First-principles data

Calculations on MgLaAg2 (space group P63/mmc) with mBEEF yield a near-Fermi-level density of states (DOS, window half-width ≈ 0.4 eV) of 0.703 states/eV per atom.
Calculations on F on the O site in Ba₂HfNbO₆ (space group I4/mmm) (1 in 18) with r2SCAN meta-GGA yield a near-Fermi-level density of states (DOS, window half-width ≈ 0.4 eV) of 0.306 states/eV per atom.
Calculations on Ti4NbVSi4 (space group P4/m) with optB88-vdW yield a near-Fermi-level density of states (DOS, window half-width ≈ 0.4 eV) of 0.600 states/eV per atom.
With DFT (PBEsol), we obtain for Sb on the Mg site in Mg₂VO₄ (space group Fd3̄m) (1 in 8) a near-Fermi-level density of states (DOS, window half-width ≈ 0.4 eV) of 0.356 states/eV per atom, a spin polarisation in the vicinity of the Fermi level of 99.86 %, a net spin magnetization integrated over the cell of 5 μ_B and a highest spin magnetic moment among all atomic sites of 1.029 μ_B.
Calculations on Co substituting for Ru (site 2 of 3) in Y4Ru3Rh (space group P4/mmm) (1 in 12) with r2SCAN meta-GGA yield a near-Fermi-level density of states (DOS, window half-width ≈ 0.4 eV) of 0.623 states/eV per atom.
With DFT (PBEsol), we obtain for HfCrAl₆ (space group P4/mmm) a near-Fermi-level density of states (DOS, window half-width ≈ 0.4 eV) of 0.423 states/eV per atom, a spin polarisation in the vicinity of the Fermi level of 4.84 % and a highest spin magnetic moment among all atomic sites of 1.916 μ_B.
With DFT (PBEsol), we obtain for LaAg₅Zn₇ (space group C2) a near-Fermi-level density of states (DOS, window half-width ≈ 0.4 eV) of 0.467 states/eV per atom.
Calculations on Lu on the La site in La₂Au₂Ga (space group P4/mbm) (1 in 12) with r2SCAN+SOC yield a near-Fermi-level density of states (DOS, window half-width ≈ 0.4 eV) of 0.643 states/eV per atom.